Calculated properties

formula; space group; theory; E_f [eV per atom]
intermetallic Ni₅Ga; C2/m; r²SCAN; -0.15
cesium tin fluoride CsSnF₅; P4/mmm; r²SCAN; -2.89
FrUSe2; P63/mmc; r2SCAN+rVV10; -1.58
SrCa₅Po₆; C2/m; r2SCAN+rVV10; -1.65
intermetallic La₂MgSn₈; P4/mmm; r²SCAN; -0.38
C2HK5N4; P4/ncc; r2SCAN+rVV10; -0.58
titanium platinum germanide Ti₂Pt₉Ge; P4/mmm; r²SCAN; -0.69
Na3Li2IrO6; C2/m; r²SCAN; -1.51
Ag₅SbS₄Br₂; Amm2; r²SCAN; -0.27
intermetallic Sr₃MgPt₃; Cmcm; r²SCAN; -0.86
silver platinum chloride Ag₆PtCl₁₂; R3̄; r2SCAN+rVV10; -0.66
MgTiNi2Sn2; R3m; r²SCAN; -0.36